Calculated properties

HfF₄(100) surface, top Hf atom (originally bonded to 6 F) carrying 4 OCH3 (the surface has 4 F fewer), lateral cell area of 1.52 nm²
functional: r2SCAN+rVV10
remark: a state may be metastable
Bader charge of the Hf atom: 2.77 e
Q_Bader(ligands, total): -2.45 e
Δz of the Hf atom (positive outward): 0.17 angstrom
smallest bond length linking the hafnium atom to the surface: 2.16 angstrom
number of bonds anchoring the hafnium atom to the surface that remain: 3

Cl-terminated (1̄11) surface of monoclinic HfO₂ with 9.2 Cl atoms per nm², top Hf atom (originally bonded to 4 O and 3 Cl) carrying 1 OiPr (the surface has 1 Cl fewer), lateral cell area of 1.31 nm²
functional: r2SCAN+rVV10
remark: a state may be metastable; includes the strain of a crowded layer
Bader charge of the Hf atom: 2.54 e
Q_Bader(ligands, total): -0.50 e
Δz of the Hf atom (positive outward): 2.54 angstrom
smallest bond length linking the hafnium atom to the surface: 2.09 angstrom
number of bonds anchoring the hafnium atom to the surface that remain: 4

amorphous HfF4, top Hf atom (originally bonded to 6 F) carrying 1 PMe3, 1.39 nm² cell
functional: r2SCAN+rVV10
remark: one site of one small amorphous model
Bader charge of the Hf atom: 2.79 e
Q_Bader(ligands, total): 0.24 e
Δz of the Hf atom (positive outward): 0.01 angstrom
smallest bond length linking the hafnium atom to the surface: 2.11 angstrom
number of bonds anchoring the hafnium atom to the surface that remain: 4